Relaxed structures from a DFT study of a Si vacancy near the interface of pseudomorphic Ge on Si(001)

They can include metastable forms and reference structures, such as a clean host or a free molecule. Learned potentials proposed many of the starting structures, and made any amorphous part.

A periodic cell (Ge120Si119, charge -3, net moment 1 μB), relaxed in r2SCAN:
239
Lattice="12.174 0 0 0 12.174 0 0 0 33.8162" pbc="T T T"
Ge 7.902 0.605 0.706
Ge 11.555 1.824 0.707
Ge 3.035 3.043 0.709
Ge 6.688 4.259 0.708
Ge 10.339 5.476 0.707
Ge 1.816 6.695 0.708
Ge 5.469 7.912 0.708
Ge 9.12 9.127 0.705
Ge 0.598 10.346 0.707
Ge 4.252 11.563 0.709
Ge -0.001 0.002 2.178
Ge 3.653 1.219 2.179
Ge 7.304 2.435 2.177
Ge 10.957 3.653 2.177
Ge 2.435 4.872 2.179
Ge 6.087 6.088 2.178
Ge 9.738 7.305 2.177
Ge 1.216 8.524 2.178
Ge 4.87 9.741 2.18
Ge 8.521 10.956 2.177
Ge 1.829 0.611 3.64
Ge 5.481 1.83 3.641
Ge 9.132 3.046 3.638
Ge 0.612 4.262 3.64
Ge 4.264 5.481 3.641
Ge 7.915 6.698 3.64
Ge 11.567 7.915 3.64
Ge 3.045 9.133 3.641
Ge 6.699 10.352 3.641
Ge 10.349 11.567 3.639
Ge 6.101 0.009 5.106
Ge 9.751 1.223 5.103
Ge 1.231 2.44 5.106
Ge 4.882 3.659 5.107
Ge 8.534 4.875 5.104
Ge 0.013 6.091 5.104
Ge 3.664 7.31 5.106
Ge 7.315 8.527 5.105
Ge 10.967 9.744 5.103
Ge 2.447 10.963 5.105
Ge 7.929 0.62 6.572
Ge 11.58 1.831 6.567
Ge 3.06 3.049 6.573
Ge 6.712 4.27 6.572
Ge 10.364 5.483 6.568
Ge 1.842 6.699 6.57
Ge 5.492 7.921 6.572
Ge 9.144 9.137 6.567
Ge 0.622 10.354 6.567
Ge 4.277 11.574 6.57
Ge 0.024 0.009 8.033
Ge 3.68 1.227 8.04
Ge 7.333 2.45 8.041
Ge 10.98 3.66 8.034
Ge 2.461 4.877 8.04
Ge 6.11 6.099 8.038
Ge 9.763 7.313 8.031
Ge 1.239 8.53 8.032
Ge 4.895 9.752 8.036
Ge 8.545 10.967 8.032
Ge 1.852 0.618 9.498
Ge 5.511 1.836 9.505
Ge 9.162 3.062 9.508
Ge 0.634 4.267 9.498
Ge 4.291 5.484 9.506
Ge 7.941 6.71 9.499
Ge 11.59 7.924 9.496
Ge 3.067 9.143 9.494
Ge 6.725 10.363 9.502
Ge 10.373 11.576 9.496
Ge 6.128 0.014 10.976
Ge 9.775 1.229 10.964
Ge 1.253 2.445 10.965
Ge 4.917 3.662 10.977
Ge 8.561 4.897 10.975
Ge 0.028 6.097 10.96
Ge 3.682 7.321 10.958
Ge 7.348 8.541 10.965
Ge 10.992 9.754 10.962
Ge 2.466 10.968 10.963
Ge 7.963 0.619 12.442
Ge 11.601 1.836 12.428
Ge 3.085 3.05 12.428
Ge 6.753 4.264 12.447
Ge 10.384 5.516 12.446
Ge 1.854 6.711 12.416
Ge 5.517 7.929 12.412
Ge 9.176 9.153 12.437
Ge 0.64 10.368 12.43
Ge 4.295 11.579 12.427
Ge 0.046 0.019 13.904
Ge 3.689 1.225 13.9
Ge 7.385 2.439 13.924
Ge 10.985 3.668 13.882
Ge 2.471 4.887 13.875
Ge 6.13 6.11 13.879
Ge 9.807 7.356 13.928
Ge 1.249 8.534 13.885
Ge 4.915 9.749 13.88
Ge 8.592 10.977 13.917
Ge 5.533 1.83 15.347
Ge 0.638 4.277 15.323
Ge 4.302 5.493 15.33
Ge 7.956 6.72 15.343
Ge 3.08 9.143 15.327
Ge 6.744 10.362 15.338
Ge 1.867 0.626 15.374
Ge 9.228 3.016 15.41
Ge 11.626 8.006 15.417
Ge 10.417 11.595 15.405
Ge 6.165 0.01 16.815
Ge 1.214 2.468 16.813
Ge 4.896 3.662 16.792
Ge 8.553 4.88 16.794
Ge 0.028 6.102 16.789
Ge 3.687 7.317 16.794
Ge 7.372 8.553 16.817
Ge 2.475 10.944 16.814
Ge 9.924 1.228 16.949
Ge 11.114 9.861 16.952
Si 7.997 0.617 18.222
Si 3.071 3.022 18.177
Si 6.719 4.26 18.189
Si 10.368 5.495 18.192
Si 1.852 6.693 18.192
Si 5.518 7.936 18.195
Si 9.206 9.19 18.228
Si 4.304 11.597 18.181
Si 11.802 1.731 18.444
Si 0.765 10.574 18.445
Si 3.376 1.115 19.524
Si 7.241 2.408 19.547
Si 10.949 3.648 19.519
Si 2.419 4.842 19.529
Si 6.091 6.086 19.536
Si 9.765 7.323 19.546
Si 1.26 8.537 19.522
Si 4.91 9.766 19.543
Si 8.698 11.024 19.614
Si 0.959 0.316 20.252
Si 5.316 1.764 20.821
Si 9.103 3.02 20.886
Si 0.574 4.251 20.904
Si 4.246 5.461 20.881
Si 7.919 6.698 20.89
Si 11.592 7.943 20.898
Si 3.061 9.133 20.907
Si 6.77 10.377 20.884
Si 10.647 11.674 20.906
Si 1.083 2.24 22.025
Si 2.231 11.036 22.027
Si 4.807 3.599 22.211
Si 8.494 4.851 22.237
Si 12.158 6.093 22.24
Si 3.642 7.289 22.239
Si 7.291 8.523 22.243
Si 6.014 12.168 22.218
Si 9.705 1.189 22.252
Si 10.935 9.763 22.254
Si 2.91 2.945 23.46
Si 4.105 11.555 23.465
Si 7.849 0.605 23.576
Si 11.529 1.836 23.58
Si 6.643 4.234 23.573
Si 10.323 5.472 23.595
Si 1.807 6.683 23.599
Si 5.455 7.905 23.593
Si 9.112 9.123 23.597
Si 0.606 10.322 23.583
Si 3.591 1.194 24.888
Si 7.264 2.424 24.948
Si 2.386 4.796 24.883
Si 6.053 6.065 24.94
Si 4.79 9.76 24.887
Si 8.476 10.955 24.94
Si 12.141 12.162 24.924
Si 10.928 3.644 24.955
Si 9.709 7.294 24.956
Si 1.195 8.509 24.958
Si 1.79 0.595 26.29
Si 5.418 1.81 26.274
Si 9.096 3.037 26.307
Si 0.583 4.25 26.304
Si 4.209 5.436 26.27
Si 7.878 6.677 26.307
Si 11.539 7.901 26.313
Si 3.018 9.119 26.305
Si 6.631 10.345 26.272
Si 10.316 11.56 26.294
Si 3.623 7.276 27.645
Si 7.259 8.519 27.645
Si 6.045 12.168 27.649
Si 9.711 1.208 27.664
Si 1.192 2.421 27.662
Si 4.833 3.633 27.654
Si 8.491 4.858 27.674
Si 12.152 6.075 27.671
Si 10.924 9.735 27.662
Si 2.406 10.95 27.662
Si 7.878 0.6 29.016
Si 11.54 1.818 29.027
Si 3.015 3.034 29.028
Si 6.661 4.246 29.024
Si 10.324 5.467 29.03
Si 1.804 6.689 29.029
Si 5.446 7.893 29.015
Si 9.093 9.123 29.015
Si 0.58 10.342 29.025
Si 4.231 11.557 29.025
Si 3.632 1.21 30.393
Si 7.281 2.424 30.389
Si 10.937 3.644 30.394
Si 2.416 4.863 30.393
Si 6.064 6.077 30.389
Si 9.715 7.301 30.386
Si 1.197 8.518 30.39
Si 4.845 9.726 30.383
Si 8.495 10.95 30.384
Si 12.153 12.168 30.393
Si 1.807 0.604 31.759
Si 5.46 1.819 31.759
Si 9.11 3.035 31.756
Si 0.591 4.256 31.759
Si 4.243 5.473 31.759
Si 7.894 6.688 31.753
Si 11.545 7.909 31.753
Si 3.024 9.126 31.757
Si 6.673 10.338 31.751
Si 10.325 11.559 31.753
Si 9.726 1.212 33.114
Si 1.206 2.433 33.117
Si 4.859 3.649 33.117
Si 8.511 4.865 33.113
Si 12.162 6.086 33.114
Si 3.64 7.303 33.116
Si 7.292 8.516 33.112
Si 10.944 9.737 33.113
Si 2.424 10.954 33.117
Si 6.074 12.167 33.113

A periodic cell (Ge120Si119, charge -2), relaxed in r2SCAN:
239
Lattice="12.174 0 0 0 12.174 0 0 0 33.8162" pbc="T T T"
Ge 7.903 0.604 0.707
Ge 11.555 1.823 0.708
Ge 3.036 3.042 0.71
Ge 6.688 4.259 0.709
Ge 10.339 5.476 0.708
Ge 1.816 6.695 0.708
Ge 5.47 7.911 0.709
Ge 9.121 9.127 0.707
Ge 0.599 10.346 0.707
Ge 4.252 11.563 0.71
Ge 0 0.001 2.177
Ge 3.653 1.219 2.179
Ge 7.305 2.434 2.176
Ge 10.957 3.653 2.177
Ge 2.435 4.872 2.177
Ge 6.087 6.088 2.178
Ge 9.739 7.304 2.177
Ge 1.216 8.524 2.178
Ge 4.87 9.74 2.179
Ge 8.521 10.956 2.176
Ge 1.829 0.611 3.64
Ge 5.482 1.83 3.64
Ge 9.133 3.045 3.638
Ge 0.612 4.262 3.639
Ge 4.264 5.481 3.641
Ge 7.916 6.698 3.639
Ge 11.568 7.914 3.64
Ge 3.046 9.133 3.64
Ge 6.698 10.351 3.641
Ge 10.35 11.567 3.638
Ge 6.1 0.009 5.107
Ge 9.751 1.222 5.103
Ge 1.231 2.44 5.106
Ge 4.882 3.659 5.107
Ge 8.533 4.874 5.104
Ge 0.014 6.09 5.105
Ge 3.664 7.31 5.106
Ge 7.315 8.527 5.105
Ge 10.967 9.744 5.103
Ge 2.448 10.962 5.106
Ge 7.929 0.62 6.571
Ge 11.579 1.831 6.568
Ge 3.06 3.049 6.572
Ge 6.711 4.269 6.572
Ge 10.363 5.484 6.568
Ge 1.842 6.699 6.571
Ge 5.492 7.921 6.571
Ge 9.143 9.137 6.568
Ge 0.622 10.354 6.566
Ge 4.277 11.574 6.57
Ge 0.024 0.009 8.033
Ge 3.68 1.227 8.039
Ge 7.333 2.45 8.041
Ge 10.98 3.66 8.034
Ge 2.462 4.877 8.04
Ge 6.11 6.099 8.037
Ge 9.762 7.314 8.031
Ge 1.238 8.53 8.031
Ge 4.895 9.752 8.036
Ge 8.544 10.968 8.032
Ge 1.852 0.618 9.498
Ge 5.511 1.836 9.505
Ge 9.161 3.062 9.508
Ge 0.634 4.268 9.498
Ge 4.292 5.484 9.507
Ge 7.94 6.71 9.499
Ge 11.589 7.923 9.497
Ge 3.067 9.143 9.493
Ge 6.725 10.363 9.502
Ge 10.373 11.576 9.495
Ge 6.128 0.014 10.975
Ge 9.775 1.229 10.963
Ge 1.252 2.446 10.965
Ge 4.918 3.661 10.978
Ge 8.561 4.898 10.974
Ge 0.028 6.098 10.96
Ge 3.682 7.321 10.957
Ge 7.348 8.541 10.966
Ge 10.992 9.754 10.961
Ge 2.467 10.968 10.963
Ge 7.963 0.619 12.441
Ge 11.601 1.836 12.428
Ge 3.084 3.051 12.428
Ge 6.755 4.263 12.448
Ge 10.384 5.517 12.446
Ge 1.855 6.711 12.416
Ge 5.516 7.929 12.412
Ge 9.176 9.153 12.438
Ge 0.641 10.368 12.428
Ge 4.295 11.579 12.427
Ge 0.046 0.019 13.903
Ge 3.688 1.226 13.899
Ge 7.386 2.439 13.925
Ge 10.985 3.668 13.881
Ge 2.471 4.888 13.875
Ge 6.13 6.111 13.878
Ge 9.807 7.357 13.929
Ge 1.249 8.535 13.883
Ge 4.915 9.75 13.881
Ge 8.592 10.978 13.918
Ge 5.533 1.83 15.346
Ge 0.637 4.28 15.322
Ge 4.302 5.493 15.329
Ge 7.955 6.721 15.343
Ge 3.079 9.144 15.327
Ge 6.744 10.362 15.339
Ge 1.866 0.627 15.373
Ge 9.229 3.016 15.412
Ge 11.627 8.007 15.416
Ge 10.418 11.596 15.404
Ge 6.165 0.011 16.815
Ge 1.215 2.47 16.81
Ge 4.897 3.662 16.791
Ge 8.553 4.881 16.794
Ge 0.029 6.104 16.788
Ge 3.688 7.317 16.793
Ge 7.373 8.554 16.817
Ge 2.475 10.945 16.814
Ge 9.924 1.226 16.95
Ge 11.114 9.862 16.952
Si 7.997 0.617 18.223
Si 3.071 3.024 18.175
Si 6.719 4.261 18.188
Si 10.368 5.496 18.191
Si 1.853 6.693 18.191
Si 5.518 7.936 18.195
Si 9.206 9.19 18.228
Si 4.304 11.597 18.182
Si 11.804 1.736 18.442
Si 0.766 10.573 18.445
Si 3.372 1.117 19.523
Si 7.24 2.408 19.547
Si 10.948 3.65 19.52
Si 2.418 4.843 19.53
Si 6.091 6.086 19.536
Si 9.765 7.324 19.547
Si 1.262 8.536 19.523
Si 4.912 9.767 19.544
Si 8.699 11.024 19.614
Si 0.954 0.316 20.244
Si 5.313 1.763 20.822
Si 9.101 3.02 20.885
Si 0.573 4.252 20.905
Si 4.245 5.461 20.88
Si 7.919 6.699 20.89
Si 11.592 7.943 20.898
Si 3.063 9.132 20.908
Si 6.77 10.379 20.885
Si 10.649 11.673 20.907
Si 1.082 2.239 22.022
Si 2.228 11.035 22.025
Si 4.806 3.599 22.211
Si 8.494 4.851 22.237
Si 12.157 6.094 22.241
Si 3.643 7.287 22.24
Si 7.291 8.524 22.244
Si 6.014 12.169 22.218
Si 9.705 1.189 22.251
Si 10.935 9.762 22.255
Si 2.91 2.943 23.46
Si 4.103 11.558 23.463
Si 7.849 0.604 23.576
Si 11.529 1.836 23.58
Si 6.642 4.234 23.572
Si 10.322 5.471 23.595
Si 1.807 6.682 23.599
Si 5.455 7.905 23.593
Si 9.112 9.123 23.598
Si 0.606 10.322 23.584
Si 3.591 1.194 24.89
Si 7.264 2.424 24.947
Si 2.384 4.795 24.884
Si 6.053 6.065 24.941
Si 4.788 9.761 24.886
Si 8.476 10.955 24.94
Si 12.142 12.163 24.925
Si 10.929 3.644 24.955
Si 9.708 7.294 24.957
Si 1.195 8.509 24.959
Si 1.789 0.596 26.291
Si 5.418 1.809 26.275
Si 9.095 3.036 26.306
Si 0.582 4.25 26.305
Si 4.208 5.436 26.268
Si 7.878 6.677 26.308
Si 11.539 7.9 26.313
Si 3.018 9.118 26.306
Si 6.629 10.347 26.27
Si 10.316 11.56 26.294
Si 3.623 7.275 27.646
Si 7.257 8.52 27.644
Si 6.045 12.167 27.65
Si 9.711 1.208 27.664
Si 1.192 2.421 27.663
Si 4.832 3.633 27.654
Si 8.492 4.857 27.674
Si 12.152 6.076 27.672
Si 10.924 9.735 27.662
Si 2.406 10.95 27.662
Si 7.879 0.599 29.017
Si 11.539 1.818 29.028
Si 3.015 3.033 29.029
Si 6.661 4.246 29.024
Si 10.324 5.467 29.031
Si 1.805 6.688 29.029
Si 5.446 7.892 29.017
Si 9.092 9.124 29.014
Si 0.581 10.342 29.026
Si 4.232 11.557 29.027
Si 3.632 1.21 30.394
Si 7.281 2.424 30.389
Si 10.937 3.644 30.395
Si 2.416 4.863 30.393
Si 6.065 6.076 30.389
Si 9.714 7.301 30.384
Si 1.198 8.518 30.39
Si 4.845 9.726 30.383
Si 8.495 10.95 30.384
Si 12.153 12.168 30.392
Si 1.807 0.604 31.758
Si 5.46 1.819 31.759
Si 9.11 3.035 31.755
Si 0.592 4.256 31.759
Si 4.243 5.473 31.759
Si 7.894 6.687 31.753
Si 11.544 7.909 31.752
Si 3.025 9.126 31.757
Si 6.674 10.338 31.751
Si 10.325 11.559 31.752
Si 9.726 1.212 33.115
Si 1.207 2.432 33.119
Si 4.86 3.648 33.118
Si 8.511 4.865 33.115
Si 12.161 6.086 33.115
Si 3.641 7.302 33.117
Si 7.292 8.516 33.114
Si 10.944 9.737 33.114
Si 2.424 10.954 33.117
Si 6.074 12.167 33.115

A periodic cell (Ge120Si119, charge -2), relaxed in r2SCAN:
239
Lattice="12.174 0 0 0 12.174 0 0 0 33.8162" pbc="T T T"
Ge 7.921 0.612 0.71
Ge 11.574 1.829 0.708
Ge 3.052 3.048 0.707
Ge 6.703 4.264 0.709
Ge 10.357 5.48 0.708
Ge 1.834 6.7 0.708
Ge 5.485 7.916 0.709
Ge 9.137 9.133 0.71
Ge 0.617 10.352 0.708
Ge 4.27 11.571 0.708
Ge 12.172 0 2.177
Ge 3.651 1.219 2.177
Ge 7.302 2.435 2.179
Ge 10.956 3.651 2.178
Ge 2.433 4.871 2.177
Ge 6.085 6.087 2.178
Ge 9.737 7.303 2.178
Ge 1.215 8.522 2.177
Ge 4.868 9.74 2.176
Ge 8.519 10.956 2.179
Ge 1.823 0.609 3.638
Ge 5.474 1.824 3.641
Ge 9.127 3.042 3.64
Ge 0.604 4.261 3.64
Ge 4.257 5.477 3.639
Ge 7.909 6.694 3.641
Ge 11.56 7.913 3.639
Ge 3.039 9.13 3.638
Ge 6.691 10.345 3.64
Ge 10.343 11.564 3.64
Ge 9.725 1.213 5.106
Ge 1.205 2.431 5.103
Ge 4.857 3.649 5.105
Ge 8.509 4.865 5.106
Ge 12.159 6.085 5.105
Ge 3.639 7.301 5.104
Ge 7.29 8.517 5.107
Ge 10.942 9.735 5.106
Ge 2.421 10.953 5.103
Ge 6.072 12.167 5.106
Ge 7.895 0.601 6.57
Ge 11.55 1.822 6.566
Ge 3.029 3.038 6.567
Ge 6.68 4.254 6.571
Ge 10.33 5.477 6.571
Ge 1.809 6.692 6.568
Ge 5.461 7.906 6.572
Ge 9.113 9.126 6.572
Ge 0.593 10.344 6.568
Ge 4.243 11.555 6.571
Ge 3.628 1.208 8.032
Ge 7.277 2.424 8.036
Ge 10.934 3.645 8.031
Ge 2.41 4.862 8.031
Ge 6.063 6.076 8.037
Ge 9.71 7.299 8.04
Ge 1.193 8.515 8.034
Ge 4.84 9.726 8.04
Ge 8.493 10.948 8.039
Ge 12.148 12.167 8.033
Ge 1.8 0.599 9.495
Ge 5.448 1.812 9.502
Ge 9.106 3.032 9.493
Ge 0.583 4.252 9.496
Ge 4.232 5.465 9.498
Ge 7.88 6.692 9.507
Ge 11.539 7.908 9.498
Ge 3.012 9.114 9.508
Ge 6.661 10.339 9.505
Ge 10.32 11.557 9.498
Ge 9.706 1.207 10.963
Ge 1.181 2.421 10.961
Ge 4.824 3.634 10.965
Ge 8.49 4.854 10.957
Ge 12.144 6.078 10.96
Ge 3.611 7.278 10.974
Ge 7.254 8.514 10.978
Ge 10.92 9.73 10.965
Ge 2.397 10.946 10.963
Ge 6.045 12.161 10.975
Ge 7.877 0.596 12.426
Ge 11.532 1.807 12.428
Ge 2.996 3.022 12.437
Ge 6.656 4.246 12.411
Ge 10.317 5.465 12.416
Ge 1.788 6.659 12.446
Ge 5.417 7.912 12.448
Ge 9.088 9.125 12.427
Ge 0.571 10.339 12.428
Ge 4.21 11.556 12.441
Ge 3.581 1.197 13.917
Ge 7.257 2.425 13.881
Ge 10.923 3.64 13.883
Ge 2.365 4.818 13.928
Ge 6.042 6.065 13.878
Ge 9.7 7.288 13.875
Ge 1.187 8.507 13.881
Ge 4.786 9.737 13.926
Ge 8.483 10.95 13.899
Ge 12.126 12.156 13.903
Ge 5.428 1.814 15.339
Ge 9.093 3.032 15.327
Ge 4.216 5.454 15.342
Ge 7.87 6.682 15.329
Ge 11.534 7.895 15.321
Ge 6.639 10.345 15.347
Ge 1.755 0.579 15.404
Ge 0.545 4.169 15.416
Ge 2.943 9.158 15.412
Ge 10.306 11.549 15.372
Ge 9.696 1.23 16.813
Ge 4.8 3.622 16.817
Ge 8.484 4.858 16.793
Ge 12.144 6.072 16.788
Ge 3.62 7.294 16.794
Ge 7.275 8.512 16.791
Ge 10.956 9.705 16.81
Ge 6.007 12.165 16.815
Ge 1.059 2.313 16.952
Ge 2.248 10.949 16.95
Si 7.868 0.578 18.181
Si 2.966 2.985 18.228
Si 6.655 4.239 18.195
Si 10.32 5.482 18.191
Si 1.805 6.679 18.191
Si 5.454 7.915 18.188
Si 9.101 9.151 18.176
Si 4.175 11.558 18.223
Si 11.405 1.603 18.445
Si 0.368 10.437 18.442
Si 7.26 2.408 19.544
Si 10.91 3.639 19.524
Si 2.407 4.851 19.547
Si 6.081 6.089 19.536
Si 9.754 7.332 19.53
Si 1.224 8.524 19.521
Si 4.932 9.767 19.547
Si 8.8 11.058 19.522
Si 3.473 1.151 19.614
Si 11.224 11.86 20.239
Si 6.859 10.412 20.821
Si 1.524 0.502 20.907
Si 5.402 1.797 20.885
Si 9.109 3.042 20.909
Si 0.58 4.232 20.898
Si 4.253 5.476 20.89
Si 7.927 6.714 20.881
Si 11.598 7.923 20.905
Si 3.071 9.155 20.885
Si 9.945 1.14 22.024
Si 11.091 9.937 22.021
Si 6.159 0.006 22.218
Si 4.881 3.651 22.244
Si 8.529 4.888 22.24
Si 0.015 6.081 22.241
Si 3.678 7.324 22.237
Si 7.367 8.576 22.211
Si 1.237 2.413 22.255
Si 2.467 10.986 22.252
Si 8.07 0.617 23.463
Si 9.263 9.233 23.46
Si 11.566 1.854 23.584
Si 3.06 3.052 23.598
Si 6.717 4.27 23.593
Si 10.365 5.492 23.599
Si 1.85 6.704 23.596
Si 5.53 7.941 23.572
Si 0.643 10.339 23.58
Si 4.324 11.571 23.576
Si 0.03 0.012 24.925
Si 3.696 1.22 24.94
Si 7.384 2.414 24.885
Si 6.119 6.11 24.942
Si 9.788 7.38 24.883
Si 4.908 9.751 24.947
Si 8.581 10.981 24.889
Si 10.977 3.666 24.959
Si 2.464 4.881 24.957
Si 1.244 8.531 24.956
Si 1.856 0.615 26.294
Si 5.543 1.828 26.27
Si 9.154 3.056 26.306
Si 0.633 4.275 26.313
Si 4.294 5.498 26.308
Si 7.964 6.739 26.268
Si 11.59 7.925 26.305
Si 3.077 9.139 26.306
Si 6.754 10.366 26.275
Si 10.383 11.579 26.291
Si 6.127 0.007 27.65
Si 4.915 3.655 27.644
Si 8.549 4.899 27.646
Si 9.766 1.225 27.663
Si 1.248 2.44 27.662
Si 0.02 6.099 27.672
Si 3.68 7.318 27.674
Si 7.34 8.542 27.654
Si 10.98 9.754 27.663
Si 2.461 10.966 27.664
Si 7.94 0.618 29.027
Si 11.591 1.833 29.026
Si 3.08 3.05 29.014
Si 6.726 4.282 29.017
Si 10.368 5.487 29.029
Si 1.848 6.708 29.031
Si 5.511 7.929 29.024
Si 9.157 9.142 29.029
Si 0.633 10.357 29.028
Si 4.294 11.576 29.017
Si 0.019 0.007 30.393
Si 3.677 1.225 30.384
Si 7.327 2.449 30.383
Si 10.974 3.658 30.39
Si 2.458 4.874 30.384
Si 6.107 6.099 30.389
Si 9.756 7.312 30.393
Si 1.235 8.531 30.395
Si 4.892 9.751 30.389
Si 8.54 10.965 30.394
Si 1.847 0.616 31.752
Si 5.498 1.837 31.751
Si 9.147 3.049 31.757
Si 0.628 4.266 31.752
Si 4.278 5.487 31.753
Si 7.929 6.702 31.759
Si 11.581 7.919 31.759
Si 3.062 9.14 31.755
Si 6.712 10.356 31.759
Si 10.365 11.571 31.759
Si 6.098 0.009 33.115
Si 9.749 1.221 33.118
Si 1.229 2.439 33.114
Si 4.88 3.659 33.114
Si 8.532 4.873 33.117
Si 0.012 6.089 33.115
Si 3.662 7.31 33.115
Si 7.313 8.527 33.118
Si 10.966 9.743 33.119
Si 2.446 10.963 33.116
